Simulation summary

Q: What does r²SCAN+rVV10 give for the reaction SiH3Cl → SiH3* + Cl* on dried a-SiO2 with strained, exposed Si sites and 1.4 free OH/nm² (cell footprint 1.45 nm²) (remark: one patch of a glass that a learned potential made; the slab has a lower form)?
A: The Cl-Si distance at the transition state (a bond that the reaction forms) is 2.27 Å, the Si-O distance at the transition state (a bond that the reaction forms) is 2.05 Å, the Si-O distance at the transition state (a bond that the reaction breaks) is 1.91 Å and the lower bound on the transition state's imaginary frequency is 167 cm-1.